According to MS1, carbon at the nitrogen position (next to 4 Ti and 2 Zr) in ordered Zr0.25Ti0.75N in I4/mmm (substituted fraction x = 1/16) has a density of states within about 0.4 eV of the Fermi level of 0.396 states/eV per atom.
According to vdW-DF3-opt2, a neutral Ti vacancy (site 3 of 3) in NbTi3O8 in Pmm2 (24-atom cell) has a density of states within about 0.4 eV of the Fermi level of 0.393 states/eV per atom.
At the GGA-PBEsol level, germanium at the silicon position in Zr5Si3N in P63/mcm (substituted fraction x = 1/12) shows a density of states within about 0.4 eV of the Fermi level of 0.441 states/eV per atom.
At the r2SCAN meta-GGA level, neutral antisite selenium on the phosphorus sublattice in La3PSe2 in C2/m (periodic cell with 36 atoms) shows a density of states within about 0.4 eV of the Fermi level of 0.479 states/eV per atom.
At the rev-vdW-DF2 level, intermetallic Rh2Sn3Pb in Fmm2 shows a density of states within about 0.4 eV of the Fermi level of 0.452 states/eV per atom.
According to r²SCAN+D3(BJ), tungsten at the vanadium position in NbVS5 (niobium vanadium sulfide) in P21/m (substituted fraction x = 1/4) has a density of states within about 0.4 eV of the Fermi level of 0.244 states/eV per atom, a spin polarisation near the Fermi level of 18.69 %, a net spin moment of the cell of 2.405 μB and a largest spin moment on one atom of 1.442 μB.
According to HISS, Sb substituting for Nb in TiNbCN in I41md (1 in 8) has a density of states within about 0.4 eV of the Fermi level of 0.232 states/eV per atom.
At the GAM level, Mo6CuPt in Pm-3 (remark: doubtful) shows a density of states within about 0.4 eV of the Fermi level of 1.007 states/eV per atom.
At the GGA-PBEsol level, carbon at the nitrogen position (site 2 of 2) in B5N4P in Imm2 (substituted fraction x = 1/20) shows a density of states within about 0.4 eV of the Fermi level of 0.029 states/eV per atom.
At the vdW-DF-cx level, V3W in Fm-3m shows a density of states within about 0.4 eV of the Fermi level of 1.373 states/eV per atom.
According to GGA-PBEsol, intermetallic Co5NiIn2 in I4/mmm has a density of states within about 0.4 eV of the Fermi level of 1.440 states/eV per atom, a spin polarisation near the Fermi level of -75.78 % and a largest spin moment on one atom of 1.389 μB.
At the GGA-PBEsol level, Ba3Sr3Ir3Al2Ga in Cm shows a density of states within about 0.4 eV of the Fermi level of 0.836 states/eV per atom, a shear modulus (Hill average) of 7.38 GPa, a Young's modulus (Hill average) of 20.09 GPa, a highest zone-centre vibration of the computed cell of 329.8 cm⁻¹, an energy of mixing from BaSrIrGa and BaSrIrAl in the R3m structure of -1.153 meV/atom and a Poisson's ratio (Hill average) of 0.362.
According to GGA-PBEsol, a neutral missing boron atom in ScRh3B2 (scandium rhodium boride) in P6/mmm (periodic cell with 36 atoms) has a density of states within about 0.4 eV of the Fermi level of 0.434 states/eV per atom.
According to r2SCAN meta-GGA, tungsten at the platinum position in intermetallic PtMn in P4/mmm (substituted fraction x = 1/16) (remark: doubtful: the run may have ended in a false, metastable or unconverged electronic or spin state) has a density of states within about 0.4 eV of the Fermi level of 0.463 states/eV per atom and a largest spin moment on one atom of 4.003 μB.
According to mBEEF, a neutral missing platinum atom in intermetallic PtAu4Ag in Cmmm (periodic cell with 36 atoms) has a density of states within about 0.4 eV of the Fermi level of 0.305 states/eV per atom.
At the GGA-PBEsol level, a neutral missing zirconium atom (17-fold site) in Zr5Sb3S in P-31m (periodic cell with 54 atoms) shows a density of states within about 0.4 eV of the Fermi level of 0.553 states/eV per atom.